With r2SCAN+rVV10, we obtain for the reaction Si-H + HBr → Si-Br + H2 of one molecule with one Si-H bond in a-SiCN:H with 21 at.% H (modeled as Si₄₆N₃₂C₂₆H₂₈) (at one 1.49 Å bond picked for a low transition state, with the attacked Si bonded to H at 1.49, N at 1.81, C at 1.94 and C at 2.13 Å, and the leaving H to 1 Si) (remark: the glass is a bond-switching model; this glass's gap and easiest reactions may be those of defects) a ZPE(pre-reaction complex) − ZPE(free molecule) − ZPE(empty glass) of 0.05 eV and a ZPE correction to the reaction energy (relative to the free gas and the empty glass, by-product removed to the gas phase) of -0.10 eV.

Calculations on the reaction Se-Se + CH3OH → Se-OCH3 + H-Se of one molecule with one Se-Se bond in amorphous-phase GeSe₂ (at one 2.38 Å bond picked for a low transition state, with the attacked Se bonded to 1 Ge and 1 Se, and the leaving Se to 1 Ge and 1 Se at an angle of 96° to the bond) with r2SCAN+rVV10 (remark: a learned potential made the glass; counted from a lower form of the glass) yield a ZPE(pre-reaction complex) − ZPE(free molecule) − ZPE(empty glass) of 0.04 eV and a ΔE_ZPE for the reaction (starting from the free gas and the empty glass) of -0.06 eV.

Calculations on the reaction Si-O + HCl → Si-Cl + H-O of one molecule with one Si-O bond in amorphous-phase Si₄O₅N₂ (at a typical Si–O–Si linkage of 117°, breaking bond 1.64 Å, target Si bonded to 3 O and 1 N, leaving O to 2 Si) with r2SCAN+rVV10 (remark: a learned potential made the glass) yield a ZPE(pre-reaction complex) − ZPE(free molecule) − ZPE(empty glass) of 0.07 eV, a ZPE(TS) − ZPE(free gas) − ZPE(empty glass) of 0.05 eV and a ΔE_ZPE for the reaction (starting from the free gas and the empty glass) of 0.15 eV.

Calculations on the reaction Si-C + HBr → Si-Br + H-C of one molecule with one Si-C bond in a-SiC:H with 42 at.% H (modeled as Si₄₀C₄₄H₆₀) (for one 1.9 Å bond chosen for a low-energy transition state, attacked Si bonded to 4 C, leaving C bonded to 4 Si at 84°, 104° and 136° to that bond) with r2SCAN+rVV10 (remark: the glass is a bond-switching model; the molecule is no longer intact at the start) yield a ZPE(pre-reaction complex) − ZPE(free molecule) − ZPE(empty glass) of 0.08 eV.